Computed values

At the LDA on r2SCAN+rVV10 geometries level, a 180° ferroelectric domain wall lying in the (101̄0) plane of wurtzite ZnO ((10-10) inversion domain boundary, IDB* structure, εxx = εyy = +2% with z ∥ c) (remark: not checked against measurements) shows a γDW of 163.1 mJ/m² and a ΔE‡ for a one-step displacement of the whole domain wall, per wall area of 189.4 mJ/m².

According to r2SCAN+rVV10, the 180° ferroelectric domain wall parallel to (010) in the polar orthorhombic (Pca2_1) phase of ZrO₂ (tetragonal pattern unchanged across the wall, polar layers lined up, nonpolar axes a and b strained by 0% and +3%, respectively) (remark: not checked against measurements) has a γDW of 258 mJ/m², an energy barrier for collective wall migration by one step (O remains in its cation tetrahedron) of 21.1 mJ/m², a zero-barrier field for whole-wall motion (T = 0 K, oxygen remaining in its tetrahedral cation cage) of 1.7 MV/cm, a ΔP across the domain wall with O confined to its cation tetrahedron of 97.5 μC/cm2 and an excess length normal to the domain wall of 5 pm.